First-principles data

According to r2SCAN on HSE06 geometries, nitrogen-site fluorine neighboring gallium-site manganese in wurtzite GaN (P63mc) (charge +2, spin 2, about Cs symmetry, nucleus: Mn with 3 N at 1.90 to 1.92 Å and 1 F at 2.29 Å, part of the defect and with the most spin) (remark: not checked against measurements) has a ⁵⁵Mn quadrupole coupling constant C_Q of -82.7 MHz.